First-principles data

InGaZnO4 (amorphous), Zn atom (bonded to 5 O; 3.63 Å from the defect) at interstitial H (charge +1; as a hydroxyl; nearest metals Zn at 2.4 Å, Zn at 2.5 Å, Zn at 2.6 Å, In at 2.7 Å and Zn at 2.9 Å)
functional: LAK on r²SCAN geometries
remark: such values missed their lab check; a learned potential made the glass; includes a lasting rearrangement of the glass
quadrupole coupling C_Q of ⁶⁷Zn: -9.9 MHz

the reaction CH2OH* → CHOH* + H* on Ru/Si-terminated CsCl-type RuSi(110)
functional: rev-vdW-DF2
remark: not checked against measurements
reaction energy (each species adsorbed separately): 0.09 eV

the reaction RuH(PF3)3* → RuH(PF3)2* + PF3* on Al-terminated RuAl(100)
functional: harmonic transition-state theory on rev-vdW-DF2
remark: this method missed its lab check on barriers; only an estimate, as no saddle converged
log10 of the forward rate constant in s⁻¹ (200 °C): 6.6
log10 of the forward rate constant in s⁻¹ (300 °C): 7.8
log10 of the forward rate constant in s⁻¹ (400 °C): 8.6

P in place of one Ni atom 5.2 Å below the ferromagnetic Ni(100) surface
functional: BEEF-vdW on rescaled rev-vdW-DF2 geometries
remark: the same calculation in rev-vdW-DF2 missed its lab check on pure metals
substitution energy (P taken from gaseous PH3 minus 3/2 H2, Ni returned to ferromagnetic solid Ni): -1.05 eV